Computed values

| crystal | symmetry | method | result |
|---|---|---|---|
| Cs2CuNbS4 | Fddd | r2SCAN+rVV10 | Bader volume averaged over Cs sites 38.1 Å3; Bader volume averaged over Cu sites 13.8 Å3; Bader volume averaged over Nb sites 14.1 Å3; Bader volume averaged over S sites 33.6 Å3 |
| PdGaAl | I4mm | r2SCAN meta-GGA | worst-axis ρ0λ 25.7 ×10⁻¹⁶ Ω m² |